First-principles data

compound, symmetry, system, functional, remark, result
c-In2O3, -, "H interstitial adjacent to a native O interstitial (H_{i}–O_{i}), M_tot = 0 μ_B at q = +1, M_tot = 1 μ_B at q = 0, metastable state at q = +1", DD-r²SCAN, "a lower electronic state was found; one charge is never the lowest (negative U); one vibration describes it poorly; from an extrapolated curve; such barriers missed their lab check, and real ones can be far lower", "classical barrier to electron trapping by the defect in charge state +1, from configuration-coordinate curves 0.62 eV; Marcus activation energy for electron capture by the defect in charge state +1 0.31 eV"
monoclinic ZrO2, "P21/c, no. 14", "As atom occupying an O lattice site (As_{O}), O site, CN = 3 (Zr), d_avg = 2.09 Å, M = 1 μB (q = +6), 0 μB (q = +5), metastable at q = +5", DD-r²SCAN, "it has rearranged away from the named sites; one charge is never the lowest (negative U); an unsure charge correction; such barriers missed their lab check, and real ones can be far lower", "classical barrier to electron trapping by the defect in charge state +6, from configuration-coordinate curves 2.13 eV; Marcus activation energy for electron capture by the defect in charge state +6 1.57 eV"
ordered Hf0.5Zr0.5O2, "Pc, no. 7", "Ti atom occupying a Hf lattice site (Ti_{Hf}), total spin moment of 0 μB in the 0 charge state and 1 μB in the -1 charge state", r²SCAN, "from an extrapolated curve; such barriers missed their lab check, and real ones can be far lower", "classical barrier to electron trapping by the defect in charge state 0, from configuration-coordinate curves 0.03 eV"
alpha-quartz SiO2, "P3221, no. 154", "As atom occupying a Si lattice site adjacent to a Zr atom occupying a Si lattice site (As_{Si}–Zr_{Si}), total spin moment of 0 μB in the +1 charge state and 1 μB in the 0 charge state", HISS, "one charge is never the lowest (negative U); one vibration describes it poorly; such barriers missed their lab check, and real ones can be far lower", "ΔEb for hole capture, q = 0 (classical, from potential energy curves along the configuration coordinate) 0.59 eV; Eb (Marcus), hole capture, q = 0 0.33 eV"